transition-state theory on rev-vdW-DF2//r2SCAN+rVV10 gives the reaction [C2H3O2]* + HfCp(NMe2)3 → NMe2* + [C2H3O2]Hf(C5H5)(NMe2)2 (HfCp(NMe2)3 = (cyclopentadienyl)tris(dimethylamido)hafnium) at a full inhibitor layer of acetic acid (bound by AcOH + OH* → C2H3O2* + H2O; 3.4 per nm²) on a-SiO2 slab with 4.1 surface OH per nm² (supercell area 1.45 nm², p_gas = 10 Pa) (remark: not checked against measurements; an unconfirmed saddle; one patch of a glass that a learned potential made; the slab has a lower form; with estimated vibrations) a decadic logarithm of the rate coefficient in s⁻¹ for reaction out of the adsorbed state at 250 °C of -0.9.